Computed values

Formula & System & Functional & Remark & Harmonic free energy of adsorption at 10 Pa (200 °C) [eV] & Harmonic free energy of adsorption at 10 Pa (300 °C) [eV] & Harmonic free energy of adsorption at 10 Pa (400 °C) [eV] \\
\hline
Al(N(CH3)2)2(acac) adsorbed on Al/Ir-terminated IrAl(110) & acac: acetylacetonate & rev-vdW-DF2 & this method missed its lab check on binding energies & -0.79 & -0.41 & -0.02 \\